Relaxed structures from a DFT study of these cases:
- tetrakis(dimethylamido)hafnium adsorbed on a full inhibitor layer of butyl(dimethylamino)dimethylsilane (bound by SiMe2(nBu)(NMe2) → SiC8H20N* + ½ H2; 1.9 per nm²) on bare Ru(0001)
- the reaction Hf(NMe2)4 → C8H23HfN4* + H* (by C-H scission; Hf(NMe2)4 = tetrakis(dimethylamido)hafnium) at a full inhibitor layer of butyl(dimethylamino)dimethylsilane (bound by SiMe2(nBu)(NMe2) → SiC8H20N* + ½ H2; 1.9 per nm²) on bare Ru(0001)
- the reaction [C8H20NSi]* + Hf(NMe2)4 → NMe2* + [C8H20NSi]Hf(NMe2)3* (Hf(NMe2)4 = tetrakis(dimethylamido)hafnium) at a full inhibitor layer of butyl(dimethylamino)dimethylsilane (bound by SiMe2(nBu)(NMe2) → SiC8H20N* + ½ H2; 1.9 per nm²) on bare Ru(0001)
- tetrakis(dimethylamido)hafnium adsorbed on a full inhibitor layer of butyl(dimethylamino)dimethylsilane (bound by SiMe2(nBu)(NMe2) → SiC8H20N* + ½ H2; 1.9 per nm²), less one molecule per cell, on bare Ru(0001)
- the reaction Hf(NMe2)4 → C8H23HfN4* + H* (by C-H scission; Hf(NMe2)4 = tetrakis(dimethylamido)hafnium) at a full inhibitor layer of butyl(dimethylamino)dimethylsilane (bound by SiMe2(nBu)(NMe2) → SiC8H20N* + ½ H2; 1.9 per nm²), less one molecule per cell, on bare Ru(0001)
- the reaction [C8H20NSi]* + Hf(NMe2)4 → NMe2* + [C8H20NSi]Hf(NMe2)3* (Hf(NMe2)4 = tetrakis(dimethylamido)hafnium) at a full inhibitor layer of butyl(dimethylamino)dimethylsilane (bound by SiMe2(nBu)(NMe2) → SiC8H20N* + ½ H2; 1.9 per nm²), less one molecule per cell, on bare Ru(0001)

They can include metastable forms and reference structures, such as a clean host or a free molecule. Learned potentials proposed many of the starting structures, and made any amorphous part.

A slab (C24H64HfN6Ru100Si2), relaxed in r2SCAN+rVV10 with the first 50 atoms held:
197
Lattice="13.485 0 0 -6.7425 11.6784 0 0 0 27.5" pbc="T T F"
Ru 0 1.557 6
Ru 2.697 1.557 6
Ru 5.394 1.557 6
Ru 8.091 1.557 6
Ru 10.788 1.557 6
Ru -1.349 3.893 6
Ru 1.348 3.893 6
Ru 4.045 3.893 6
Ru 6.742 3.893 6
Ru 9.439 3.893 6
Ru -2.697 6.229 6
Ru 0 6.229 6
Ru 2.697 6.229 6
Ru 5.394 6.229 6
Ru 8.091 6.229 6
Ru -4.046 8.564 6
Ru -1.349 8.564 6
Ru 1.348 8.564 6
Ru 4.045 8.564 6
Ru 6.742 8.564 6
Ru -5.394 10.9 6
Ru -2.697 10.9 6
Ru 0 10.9 6
Ru 2.697 10.9 6
Ru 5.394 10.9 6
Ru 1.348 0.779 8.126
Ru 4.045 0.779 8.126
Ru 6.742 0.779 8.126
Ru 9.439 0.779 8.126
Ru 12.136 0.779 8.126
Ru 0 3.114 8.126
Ru 2.697 3.114 8.126
Ru 5.394 3.114 8.126
Ru 8.091 3.114 8.126
Ru 10.788 3.114 8.126
Ru -1.349 5.45 8.126
Ru 1.348 5.45 8.126
Ru 4.045 5.45 8.126
Ru 6.742 5.45 8.126
Ru 9.439 5.45 8.126
Ru -2.697 7.786 8.126
Ru 0 7.786 8.126
Ru 2.697 7.786 8.126
Ru 5.394 7.786 8.126
Ru 8.091 7.786 8.126
Ru -4.046 10.121 8.126
Ru -1.349 10.121 8.126
Ru 1.348 10.121 8.126
Ru 4.045 10.121 8.126
Ru 6.742 10.121 8.126
Ru 5.391 1.561 10.25
Ru -1.352 3.895 10.248
Ru 1.355 3.893 10.246
Ru 4.043 3.879 10.245
Ru 9.443 3.891 10.248
Ru -0.002 6.234 10.247
Ru 2.688 6.235 10.24
Ru 4.04 8.549 10.238
Ru -1.345 8.571 10.249
Ru 1.35 8.563 10.237
Ru -5.39 10.903 10.246
Ru -2.682 10.893 10.235
Ru -0.005 10.892 10.242
Ru 2.687 10.905 10.242
Ru 5.401 10.912 10.249
Ru -0.005 1.543 10.278
Ru 2.698 1.564 10.265
Ru 8.094 1.56 10.256
Ru 10.793 1.555 10.257
Ru 6.744 3.896 10.254
Ru -2.696 6.227 10.252
Ru 5.409 6.228 10.259
Ru 8.09 6.227 10.255
Ru -4.049 8.565 10.254
Ru 6.75 8.571 10.253
Ru 1.323 0.777 12.297
Ru 4.041 0.779 12.325
Ru 6.77 0.796 12.287
Ru 9.403 0.787 12.292
Ru -0.034 3.096 12.286
Ru 5.426 3.105 12.298
Ru 8.08 3.121 12.306
Ru 10.783 3.143 12.296
Ru 6.771 5.44 12.304
Ru -1.367 5.461 12.298
Ru 4.087 5.459 12.271
Ru 9.453 5.452 12.314
Ru -2.701 7.747 12.296
Ru 0.016 7.777 12.299
Ru 2.647 7.795 12.289
Ru 5.429 7.779 12.316
Ru 8.127 7.761 12.306
Ru -4.037 10.109 12.319
Ru 1.337 10.11 12.287
Ru 4.031 10.07 12.274
Ru 6.695 10.109 12.343
Ru 12.109 0.794 12.429
Ru 2.667 3.167 12.382
Ru 1.395 5.432 12.354
Ru -1.36 10.142 12.38
C 5.434 9.483 14.01
N 2.127 4.407 14.075
H 4.28 9.608 14.108
C -2.485 10.892 14.076
H 3.962 0.341 14.183
H 4.087 5.315 14.305
H -3.459 10.363 14.311
H 5.564 8.435 14.387
H 0.227 3.575 14.457
H 0.355 8.998 14.524
H 9.79 1.348 14.621
H -1.986 8.015 14.741
H 3.102 11.249 14.705
H 7.226 0.249 14.804
N 11.736 0.556 14.816
H 1.355 0.109 14.924
C 3.186 4.999 14.877
H 8.025 2.631 15.012
C 1.094 3.973 14.998
C 10.29 0.488 15.097
H 11.763 2.635 15.132
H 5.625 2.15 15.213
Si 5.866 10.736 15.312
H -0.171 1.817 15.386
H 6.513 4.525 15.405
H 2.827 5.897 15.398
C 12.244 1.735 15.531
H 3.569 4.275 15.614
H 0.718 4.824 15.591
C 0.338 8.826 15.617
H 1.475 3.199 15.683
H -5.266 10.211 15.695
Si -1.552 10.885 15.685
C -5.842 11.141 15.683
C 6.674 0.338 15.756
H 0.524 7.76 15.775
C -1.992 8.178 15.831
C 6.314 1.809 16.001
C 7.532 2.725 15.991
H 4.357 7.67 16.142
H -2.991 8.496 16.133
H 1.144 9.425 16.056
H 10.09 0.553 16.178
C 7.168 4.182 16.214
H 8.05 4.827 16.198
H 5.314 6.201 16.231
H 6.864 8.109 16.186
N -0.98 9.211 16.199
H -1.748 7.217 16.3
H 0.626 11.668 16.535
H 12.025 1.669 16.61
H 8.26 2.383 16.74
H -5.753 11.619 16.664
H 3.483 0.597 16.75
C 5.052 7.109 16.773
H 4.123 9.807 16.83
H 5.778 1.923 16.953
C 5.126 10.221 16.988
C 6.294 7.923 17.106
C -2.743 11.362 17.061
H 6.647 4.326 17.167
H -3.51 10.607 17.24
H 1.536 5.902 17.395
H 4.976 11.136 17.578
H 4.518 6.819 17.685
H 6.953 7.324 17.745
H 2.006 7.577 17.672
C 5.982 9.245 17.808
H -2.26 11.579 18.017
C 1.518 6.713 18.134
H 6.925 9.738 18.073
H -0.589 5.062 18.293
H -3.135 7.395 18.322
Hf -0.56 8.891 18.368
N 0.159 7.023 18.548
H 7.943 0.566 18.714
H -4.259 8.709 18.683
H 5.48 9.022 18.761
H 6.234 0.185 18.898
H 2.137 6.401 18.987
H 2.884 10.472 18.974
C -0.514 5.844 19.062
C -3.404 8.139 19.076
N 0.789 10.204 19.094
C 0.489 11.616 19.266
H -1.52 6.089 19.404
N -2.285 9.012 19.388
H 2.365 8.854 19.474
C 2.138 9.916 19.557
H 0.033 5.418 19.914
H -3.749 7.597 19.967
H -3.476 10.63 20.042
H 7.282 0.227 20.325
C -2.646 9.996 20.388
H 2.257 10.202 20.61
H -1.798 10.642 20.622
H -2.965 9.513 21.321

A slab (C16H40N2Ru100Si2), relaxed in r2SCAN+rVV10 with the first 50 atoms held:
160
Lattice="13.485 0 0 -6.7425 11.6784 0 0 0 27.5" pbc="T T F"
Ru 0 1.557 6
Ru 2.697 1.557 6
Ru 5.394 1.557 6
Ru 8.091 1.557 6
Ru 10.788 1.557 6
Ru -1.349 3.893 6
Ru 1.348 3.893 6
Ru 4.045 3.893 6
Ru 6.742 3.893 6
Ru 9.439 3.893 6
Ru -2.697 6.229 6
Ru 0 6.229 6
Ru 2.697 6.229 6
Ru 5.394 6.229 6
Ru 8.091 6.229 6
Ru -4.046 8.564 6
Ru -1.349 8.564 6
Ru 1.348 8.564 6
Ru 4.045 8.564 6
Ru 6.742 8.564 6
Ru -5.394 10.9 6
Ru -2.697 10.9 6
Ru 0 10.9 6
Ru 2.697 10.9 6
Ru 5.394 10.9 6
Ru 1.348 0.779 8.126
Ru 4.045 0.779 8.126
Ru 6.742 0.779 8.126
Ru 9.439 0.779 8.126
Ru 12.136 0.779 8.126
Ru 0 3.114 8.126
Ru 2.697 3.114 8.126
Ru 5.394 3.114 8.126
Ru 8.091 3.114 8.126
Ru 10.788 3.114 8.126
Ru -1.349 5.45 8.126
Ru 1.348 5.45 8.126
Ru 4.045 5.45 8.126
Ru 6.742 5.45 8.126
Ru 9.439 5.45 8.126
Ru -2.697 7.786 8.126
Ru 0 7.786 8.126
Ru 2.697 7.786 8.126
Ru 5.394 7.786 8.126
Ru 8.091 7.786 8.126
Ru -4.046 10.121 8.126
Ru -1.349 10.121 8.126
Ru 1.348 10.121 8.126
Ru 4.045 10.121 8.126
Ru 6.742 10.121 8.126
Ru 4.043 3.896 10.249
Ru 2.696 6.227 10.25
Ru 1.354 8.564 10.247
Ru 4.035 8.551 10.243
Ru -5.389 10.9 10.236
Ru -2.681 10.892 10.227
Ru -0.006 10.89 10.243
Ru 2.683 10.906 10.243
Ru 5.402 10.912 10.248
Ru -0.005 1.547 10.264
Ru 2.695 1.562 10.257
Ru 5.391 1.56 10.255
Ru 8.093 1.561 10.257
Ru 10.797 1.555 10.257
Ru -1.352 3.894 10.252
Ru 1.35 3.891 10.261
Ru 6.743 3.894 10.257
Ru 9.438 3.893 10.251
Ru -2.697 6.225 10.251
Ru -0.004 6.225 10.252
Ru 5.392 6.223 10.261
Ru 8.085 6.229 10.256
Ru -4.049 8.561 10.266
Ru -1.346 8.567 10.251
Ru 6.751 8.569 10.253
Ru 1.337 0.792 12.288
Ru 4.039 0.776 12.328
Ru 6.773 0.794 12.291
Ru 9.408 0.782 12.289
Ru 0.016 3.125 12.3
Ru 2.694 3.121 12.307
Ru 5.394 3.123 12.302
Ru 8.085 3.116 12.306
Ru 10.781 3.147 12.29
Ru -1.35 5.429 12.301
Ru 1.349 5.437 12.301
Ru 4.035 5.44 12.311
Ru 6.748 5.442 12.308
Ru 9.432 5.446 12.31
Ru -2.712 7.745 12.309
Ru 0.023 7.79 12.317
Ru 2.68 7.757 12.294
Ru 5.411 7.776 12.318
Ru 8.113 7.759 12.306
Ru -4.034 10.114 12.321
Ru 1.336 10.127 12.289
Ru 4.031 10.087 12.283
Ru 6.693 10.1 12.334
Ru 12.132 0.802 12.413
Ru -1.358 10.139 12.364
C 5.426 9.558 14.001
C -2.53 10.863 14.021
H 4.278 9.753 14.122
H 3.982 0.303 14.213
H -3.524 10.347 14.246
H 0.153 7.987 14.36
H 5.504 8.525 14.414
H -2.309 7.603 14.577
N 11.98 0.721 14.73
H 10.163 1.798 14.747
H 9.96 0.032 14.75
H 0.54 11.605 14.85
H -5.223 11.659 14.922
H 0.259 1.879 15.016
H 7.925 2.376 14.992
H -1.25 2.798 14.998
C 10.564 0.858 15.143
H 5.549 1.777 15.151
C -0.783 1.867 15.335
Si 5.939 10.813 15.291
H 6.242 4.185 15.364
C 0.14 8.343 15.438
H 0.934 9.088 15.513
Si -1.562 10.547 15.633
C -2.182 7.893 15.654
H -5.255 10.075 15.691
C -5.745 11.052 15.667
C 6.66 0.011 15.755
N -1.131 8.865 15.812
C 6.237 1.476 15.955
C 7.401 2.46 15.957
H 0.403 7.451 16.018
H 4.084 7.829 15.997
H -3.143 8.272 16.005
H 7.785 4.597 16.105
H 6.631 8.016 16.093
H 10.466 0.878 16.236
C 6.946 3.899 16.153
H 4.868 6.267 16.153
H -1.949 6.964 16.184
H -0.833 1.829 16.433
H 0.547 11.366 16.596
H -5.625 11.518 16.649
H 8.125 2.176 16.73
C 4.705 7.22 16.66
H 4.087 10.045 16.761
H 5.677 1.579 16.891
C 5.128 10.341 16.932
H 3.579 0.221 16.986
C 6.027 7.897 17.001
H 6.445 4.03 17.117
C -2.67 10.932 17.096
H -3.444 10.181 17.256
H 4.125 7.027 17.567
H 6.609 7.232 17.647
H 5.082 11.238 17.563
C 5.872 9.242 17.715
H 6.867 9.612 17.987
H -2.051 10.967 17.997
H 5.348 9.07 18.663

A slab (C24H64HfN6Ru100Si2), relaxed in r2SCAN+rVV10 with the first 50 atoms held:
197
Lattice="13.485 0 0 -6.7425 11.6784 0 0 0 27.5" pbc="T T F"
Ru 0 1.557 6
Ru 2.697 1.557 6
Ru 5.394 1.557 6
Ru 8.091 1.557 6
Ru 10.788 1.557 6
Ru -1.349 3.893 6
Ru 1.348 3.893 6
Ru 4.045 3.893 6
Ru 6.742 3.893 6
Ru 9.439 3.893 6
Ru -2.697 6.229 6
Ru 0 6.229 6
Ru 2.697 6.229 6
Ru 5.394 6.229 6
Ru 8.091 6.229 6
Ru -4.046 8.564 6
Ru -1.349 8.564 6
Ru 1.348 8.564 6
Ru 4.045 8.564 6
Ru 6.742 8.564 6
Ru -5.394 10.9 6
Ru -2.697 10.9 6
Ru 0 10.9 6
Ru 2.697 10.9 6
Ru 5.394 10.9 6
Ru 1.348 0.779 8.126
Ru 4.045 0.779 8.126
Ru 6.742 0.779 8.126
Ru 9.439 0.779 8.126
Ru 12.136 0.779 8.126
Ru 0 3.114 8.126
Ru 2.697 3.114 8.126
Ru 5.394 3.114 8.126
Ru 8.091 3.114 8.126
Ru 10.788 3.114 8.126
Ru -1.349 5.45 8.126
Ru 1.348 5.45 8.126
Ru 4.045 5.45 8.126
Ru 6.742 5.45 8.126
Ru 9.439 5.45 8.126
Ru -2.697 7.786 8.126
Ru 0 7.786 8.126
Ru 2.697 7.786 8.126
Ru 5.394 7.786 8.126
Ru 8.091 7.786 8.126
Ru -4.046 10.121 8.126
Ru -1.349 10.121 8.126
Ru 1.348 10.121 8.126
Ru 4.045 10.121 8.126
Ru 6.742 10.121 8.126
Ru 5.396 1.56 10.242
Ru 6.729 3.887 10.218
Ru 9.431 3.903 10.237
Ru -2.7 6.225 10.234
Ru 5.37 6.229 10.231
Ru 8.106 6.237 10.2
Ru 4.037 8.571 10.248
Ru 6.739 8.554 10.24
Ru -5.389 10.91 10.215
Ru -0.011 10.885 10.224
Ru 0.001 1.551 10.263
Ru 2.689 1.558 10.256
Ru 8.088 1.553 10.261
Ru 10.795 1.555 10.279
Ru -1.344 3.887 10.257
Ru 1.346 3.895 10.257
Ru 4.05 3.9 10.252
Ru 0.012 6.235 10.266
Ru 2.701 6.222 10.261
Ru 1.35 8.546 10.28
Ru -4.038 8.571 10.252
Ru -1.335 8.567 10.257
Ru -2.69 10.89 10.252
Ru 2.71 10.905 10.252
Ru 5.395 10.913 10.268
Ru 4.052 0.813 12.29
Ru 6.713 0.768 12.313
Ru 9.456 0.774 12.288
Ru 0.021 3.129 12.297
Ru 2.7 3.089 12.294
Ru 5.372 3.086 12.296
Ru 8.036 3.132 12.346
Ru 10.764 3.143 12.313
Ru -1.314 5.422 12.269
Ru 1.341 5.424 12.305
Ru 9.434 5.403 12.347
Ru 6.745 5.489 12.26
Ru -2.719 7.781 12.285
Ru 2.715 7.787 12.305
Ru 5.382 7.812 12.286
Ru 8.118 7.753 12.288
Ru -4.034 10.13 12.322
Ru 1.377 10.123 12.308
Ru 4.041 10.115 12.292
Ru 6.76 10.095 12.289
Ru 1.364 0.747 12.356
Ru 12.144 0.792 12.42
Ru 4.073 5.437 12.417
Ru -0.024 7.756 12.402
Ru -1.32 10.132 12.352
H 6.734 6.86 13.394
C 0.021 10.699 13.995
C -5.491 10.915 13.973
H 7.213 10.04 14.101
H 1.199 10.584 14.078
H 10.428 3.517 14.181
C 9.557 4.276 14.162
H -4.546 10.423 14.347
H 6.626 0.063 14.387
N 8.325 3.548 14.416
H -2.618 8.036 14.4
H -2.018 6.329 14.493
N 4.239 5.497 14.607
H 3.167 7.34 14.644
H 9.231 1.665 14.708
N -0.521 7.794 14.749
N 12.321 0.692 14.805
Hf 6.376 4.676 14.843
H 4.919 7.492 14.838
H 3.619 11.581 14.836
H 3.323 3.626 14.866
H 2.202 4.981 14.939
H 8.729 6.892 14.902
C -1.909 7.34 14.902
H 4.89 10.359 14.861
H 9.856 4.934 14.996
H 0.16 5.826 14.991
H 4.668 1.982 15.108
H 1.32 2.607 15.069
H -0.946 2.786 15.091
C 4.06 6.86 15.094
C 8.531 2.349 15.217
C 3.213 4.653 15.216
C 4.605 11.346 15.244
Si 0.525 0.274 15.325
H 7.591 1.82 15.347
H 10.934 2.144 15.445
H 1.353 7.062 15.407
Si -0.334 9.497 15.366
C 11.994 1.946 15.524
C 0.303 6.802 15.468
H -2.721 10.065 15.634
H 2.548 1.539 15.718
H 7.767 8.145 15.697
C 1.488 1.793 15.776
C 8.172 7.124 15.813
N 7.119 6.163 16.038
H -2.222 7.31 15.955
H 2.021 9.104 16.018
C 5.113 2.054 16.106
H 5.759 1.168 16.234
H 8.938 2.6 16.208
H 3.925 6.878 16.186
N 5.875 3.266 16.264
H 3.301 4.655 16.315
C -1.866 9.983 16.308
H 4.535 11.303 16.337
H 1.784 11.526 16.379
H 0.006 6.724 16.524
C 1.133 9.473 16.548
H 12.237 1.863 16.594
H 8.878 7.15 16.662
H 6.471 10.039 16.703
H 1.271 2.138 16.791
H -1.724 10.963 16.769
H 4.315 1.972 16.863
H -4.567 9.837 16.892
C 7.067 10.936 16.907
H -2.117 9.281 17.107
H 6.007 7.503 17.237
C 1.454 10.836 17.164
C 6.414 6.481 17.266
H 5.581 5.795 17.439
H 0.937 8.75 17.35
C 6.503 3.257 17.573
C -5.108 10.507 17.566
H 0.552 11.288 17.597
H 6.478 11.528 17.623
H 7.059 2.319 17.733
H 7.21 4.079 17.685
H -4.448 11.371 17.722
H 3.4 10.228 17.848
H 10.083 1.07 17.947
H 7.083 6.422 18.14
C 2.528 10.761 18.246
H 5.758 3.327 18.382
H 7.451 8.973 18.744
C 9.687 0.454 18.759
H -3.594 8.491 18.846
C -5.324 9.793 18.897
H 2.157 10.149 19.075
H 8.835 0.988 19.186
H 10.456 0.382 19.531
C -4.035 9.249 19.498
H -3.295 10.043 19.628
H -5.803 10.484 19.599
H -4.207 8.787 20.472

A slab (C24H64HfN6Ru100Si2), relaxed in r2SCAN+rVV10 with the first 50 atoms held:
197
Lattice="13.485 0 0 -6.7425 11.6784 0 0 0 27.5" pbc="T T F"
Ru 0 1.557 6
Ru 2.697 1.557 6
Ru 5.394 1.557 6
Ru 8.091 1.557 6
Ru 10.788 1.557 6
Ru -1.349 3.893 6
Ru 1.348 3.893 6
Ru 4.045 3.893 6
Ru 6.742 3.893 6
Ru 9.439 3.893 6
Ru -2.697 6.229 6
Ru 0 6.229 6
Ru 2.697 6.229 6
Ru 5.394 6.229 6
Ru 8.091 6.229 6
Ru -4.046 8.564 6
Ru -1.349 8.564 6
Ru 1.348 8.564 6
Ru 4.045 8.564 6
Ru 6.742 8.564 6
Ru -5.394 10.9 6
Ru -2.697 10.9 6
Ru 0 10.9 6
Ru 2.697 10.9 6
Ru 5.394 10.9 6
Ru 1.348 0.779 8.126
Ru 4.045 0.779 8.126
Ru 6.742 0.779 8.126
Ru 9.439 0.779 8.126
Ru 12.136 0.779 8.126
Ru 0 3.114 8.126
Ru 2.697 3.114 8.126
Ru 5.394 3.114 8.126
Ru 8.091 3.114 8.126
Ru 10.788 3.114 8.126
Ru -1.349 5.45 8.126
Ru 1.348 5.45 8.126
Ru 4.045 5.45 8.126
Ru 6.742 5.45 8.126
Ru 9.439 5.45 8.126
Ru -2.697 7.786 8.126
Ru 0 7.786 8.126
Ru 2.697 7.786 8.126
Ru 5.394 7.786 8.126
Ru 8.091 7.786 8.126
Ru -4.046 10.121 8.126
Ru -1.349 10.121 8.126
Ru 1.348 10.121 8.126
Ru 4.045 10.121 8.126
Ru 6.742 10.121 8.126
Ru 5.397 1.56 10.242
Ru 6.729 3.887 10.219
Ru 9.431 3.903 10.236
Ru -2.699 6.226 10.234
Ru 5.371 6.228 10.232
Ru 8.105 6.236 10.2
Ru 4.037 8.57 10.248
Ru 6.739 8.555 10.239
Ru -5.389 10.909 10.214
Ru -0.011 10.885 10.223
Ru 0.001 1.551 10.264
Ru 2.689 1.557 10.256
Ru 8.088 1.553 10.26
Ru 10.796 1.556 10.28
Ru -1.344 3.887 10.258
Ru 1.347 3.895 10.258
Ru 4.051 3.9 10.251
Ru 0.013 6.235 10.267
Ru 2.701 6.222 10.259
Ru 1.35 8.547 10.28
Ru -4.036 8.571 10.251
Ru -1.335 8.567 10.258
Ru -2.69 10.889 10.253
Ru 2.71 10.905 10.252
Ru 5.396 10.913 10.269
Ru 4.052 0.813 12.291
Ru 6.713 0.768 12.313
Ru 9.455 0.774 12.289
Ru 0.022 3.13 12.297
Ru 2.7 3.088 12.294
Ru 5.371 3.087 12.297
Ru 8.038 3.131 12.345
Ru 10.765 3.143 12.313
Ru -1.316 5.425 12.269
Ru 1.342 5.423 12.304
Ru 9.434 5.404 12.346
Ru 6.746 5.49 12.262
Ru -2.721 7.783 12.284
Ru 2.717 7.787 12.305
Ru 5.383 7.811 12.285
Ru 8.121 7.753 12.288
Ru -4.033 10.129 12.323
Ru 1.378 10.123 12.309
Ru 4.041 10.115 12.292
Ru 6.761 10.095 12.288
Ru 1.364 0.747 12.357
Ru 12.144 0.791 12.421
Ru 4.073 5.436 12.42
Ru -0.026 7.756 12.404
Ru -1.322 10.129 12.353
H 6.735 6.866 13.392
C 0.02 10.697 13.992
C -5.492 10.915 13.974
H 7.211 10.04 14.1
H 1.199 10.575 14.079
H 10.432 3.522 14.186
C 9.558 4.275 14.161
H -4.548 10.422 14.349
H 6.629 0.061 14.385
N 8.328 3.544 14.414
H -2.615 7.972 14.436
H -1.973 6.287 14.524
N 4.244 5.496 14.607
H 3.191 7.352 14.632
H 9.234 1.659 14.7
N 12.321 0.689 14.807
Hf 6.374 4.669 14.841
H 4.942 7.484 14.842
N -0.506 7.786 14.75
H 3.617 11.58 14.84
H 3.331 3.627 14.883
H 2.207 4.979 14.941
H 8.727 6.884 14.906
C -1.881 7.301 14.929
H 4.887 10.357 14.864
H 9.851 4.941 14.991
H 0.216 5.834 14.986
H 4.661 1.966 15.101
H 1.322 2.603 15.073
H -0.946 2.784 15.091
C 4.074 6.862 15.092
C 8.536 2.345 15.213
C 3.218 4.656 15.223
C 4.604 11.344 15.247
Si 0.524 0.271 15.329
H 7.596 1.816 15.347
H 10.934 2.142 15.447
H 1.394 7.094 15.374
Si -0.346 9.495 15.362
C 11.994 1.945 15.525
C 0.35 6.814 15.456
H -2.747 10.011 15.604
H 2.548 1.534 15.722
H 7.762 8.136 15.699
C 1.489 1.789 15.78
C 8.169 7.116 15.817
N 7.117 6.153 16.042
H -2.17 7.266 15.99
H 2.002 9.115 16.043
C 5.11 2.038 16.097
H 5.758 1.154 16.222
H 8.948 2.594 16.202
H 3.93 6.883 16.183
N 5.873 3.251 16.253
H 3.304 4.669 16.322
C -1.893 9.971 16.284
H 4.533 11.302 16.34
H 1.752 11.541 16.385
H 0.076 6.736 16.518
H 12.239 1.862 16.595
C 1.108 9.486 16.561
H 8.874 7.145 16.666
H 6.465 10.037 16.707
H -1.777 10.967 16.715
H 1.272 2.133 16.796
H 4.316 1.957 16.858
H -4.574 9.822 16.889
C 7.066 10.931 16.91
H -2.129 9.286 17.101
H 6.007 7.49 17.247
C 1.422 10.853 17.172
C 6.415 6.467 17.272
H 5.58 5.782 17.444
H 0.905 8.768 17.366
C 6.501 3.241 17.563
C -5.109 10.496 17.565
H 0.518 11.303 17.603
H 6.482 11.525 17.628
H 7.056 2.302 17.722
H 7.211 4.061 17.674
H -4.444 11.356 17.718
H 10.058 1.086 17.941
H 3.366 10.244 17.858
H 7.083 6.406 18.145
C 2.497 10.782 18.254
H 5.757 3.313 18.372
H 7.448 8.965 18.747
C 9.661 0.477 18.758
H -3.599 8.474 18.844
C -5.324 9.784 18.897
H 2.125 10.175 19.087
H 8.812 1.017 19.184
H 10.433 0.406 19.528
C -4.036 9.235 19.496
H -3.292 10.025 19.625
H -5.799 10.477 19.6
H -4.208 8.775 20.471
